Q: What does DFT-PBEsol give for polar orthorhombic (Pca21) Hf0.5Zr0.5O2 with Ga on 6.25% of the cation sites and compensating vacancies on 1.56% of the O sites (clamped to the polar phase's (111) plane at +3% biaxial strain, in its own lowest orientation, one quasi-random Hf15Zr15Ga2O63 cell) (remark: not checked against measurements; the best-oriented polar phase is strongly distorted)?
A: The energy relative to the monoclinic film is 45.3 meV per formula unit.

Q: What does HSE06 on r2SCAN geometries give for a Ga atom (neighbours O at 1.83, 1.89, 1.91 and 1.96 Å; nearest metal Ga at 3.00 Å; 1.88 Å from the defect) at an O vacancy (charge +1; the missing O was bonded to 3 Ga; nearest metals Ga at 1.6 Å, Ga at 1.9 Å, Ga at 2.3 Å, Ga at 3.0 Å and Ga at 3.7 Å) in amorphous Ga<sub>2</sub>O<sub>3</sub> (remark: a learned potential made the glass; this form is never the stable one in HSE06)?
A: The net s spin on the atom (in its PAW sphere) is 0.019 electrons, the net p spin on the atom (in its PAW sphere) is 0.025 electrons and the net d spin on the atom (in its PAW sphere) is 0.012 electrons.